We ran GFN1-xTB (tight binding) on GaAl4P5 (space group I-4) (-0.5% biaxial strain in the (110) plane) and found that its cell volume per atom is 21.5 A^3/atom.
We ran DFT (PBEsol) on Ga₂LaGe₂ (space group P3̄m1) and found that its cell volume per atom is 22.2 A^3/atom.
When Sr2SeH2 (space group P-3m1) is calculated with DFT (PBEsol), the cell volume per atom is 21.7 A^3/atom.
When NiRhSi₄ (space group R3̄m) is calculated with OFR2, the cell volume per atom is 14.0 A^3/atom.
When NiFe₅ (space group P4/mmm) (uniaxially strained by -3% along [001]) is calculated with HSE06 hybrid DFT (remark: not the ground state), the cell volume per atom is 12.4 A^3/atom.
We ran PET-MAD-S 1.6 (machine-learned potential) on ordered Hf₀.₂Zr₀.₈ (space group Immm) and found that its cell volume per atom is 23.1 A^3/atom.
When ordered CaMgAu₂Al₀.₅Ga₀.₅ (space group C222) is calculated with PET-OMat-S (machine-learned potential), the cell volume per atom is 21.8 A^3/atom.
When Ti₂Ta₂CN₃ (space group P3m1) is calculated with MACE-MPA-0 (machine-learned potential), the cell volume per atom is 10.6 A^3/atom.